We ran DFT (r2SCAN) on HfNbSi₂O₇ [#5] and found that its average Nb-site bond length (6 nearest neighbors) is 2.179 Å.
We ran r2SCAN+rVV10 on TiNbS₃Se [#8] and found that its average Nb-site bond length (6 nearest neighbors) is 2.489 Å.
We ran DFT (r2SCAN) on lanthanum niobate [#13] and found that its average Nb-site bond length (6 nearest neighbors) is 2.043 Å.